Calculated properties

MoWPt4 (C2/m) was studied in EAM (force field), where its enthalpy of mixing ΔH_mix from the Immm end members WPt2 and MoPt2 equals -0.122 meV/atom.